Computed values

We ran MS-B86bl on a film with its surfaces parallel to the (110) planes of MgY₂Ag (~10 Å thick, outermost Ag replaced by Cd) and found that its N(E) within ~0.2 eV of E_F is 1.041 states/eV per atom.